Calculated properties

At the r2SCAN level, a neutral Ni-on-Se antisite in KNi2Se2 (I4/mmm) (25-atom cell, from the pure elements) (remark: doubtful: it includes the strain energy of another functional's geometry) shows an E_form of 2.9 eV.

According to r2SCAN+D4, a neutral missing O atom (VO) in α-AlLiO₂ (R-3m) (pure-element reservoirs, 28-atom supercell) (remark: doubtful: it includes the strain energy of another functional's geometry) has an E_form of 7.6 eV.

According to PBE+D3(BJ), a neutral missing Mo atom (VMo) in MoWS₄ (P-6m2) (pure-element reservoirs, 24-atom supercell) has an E_form of 6.9 eV.

According to PBE, a neutral missing Zr atom (VZr) in ZrHfCN (R3m) (pure-element reservoirs, 28-atom supercell) has an E_form of 5.1 eV.

According to PBE+D3(BJ), neutral Si on the C site (SiC) (site 1 of 3) in SnSi₄C₅ (I-4m2) (pure-element reservoirs, 50-atom supercell) (remark: doubtful: it includes the strain energy of another functional's geometry) has an E_form of 2.8 eV.

According to MACE-MPA-0 (machine-learned potential), a neutral O vacancy (3-fold site) in HfTiZr2O8 (I-42m) (24-atom cell, from the pure elements) has an E_form of 5.3 eV.

At the vdW-DF level, a neutral missing W atom (VW) in WO₃ (Pm-3m) (32-atom supercell, W-rich conditions) (remark: doubtful: it includes the strain energy of another functional's geometry) shows an E_form of 17.2 eV.

At the PBEsol level, the neutral S self-interstitial (Sᵢ) in PbS₂ (I4/mcm) (24-atom supercell, S-rich conditions) shows an E_form of 1.4 eV.

According to rev-vdW-DF2, a neutral interstitial H atom (Hᵢ) in W₂SeTe₃ (Pm) (pure-element reservoirs, 24-atom supercell) (remark: doubtful: it includes the strain energy of another functional's geometry) has an E_form of 0.7 eV.

At the PW91 level, a neutral N interstitial in InN (F-43m) (32-atom cell, N-rich) (remark: doubtful: it includes the strain energy of another functional's geometry) shows an E_form of 3.8 eV.

According to PBE, a neutral missing C atom (VC) in TaC (P6₃/mmc) (32-atom supercell, C-rich conditions) has an E_form of 1.6 eV.

At the WC level, a neutral P vacancy (4-fold site) in WP2 (Cmc21) (36-atom cell, P-rich) (remark: doubtful: it includes the strain energy of another functional's geometry) shows an E_form of 3.6 eV.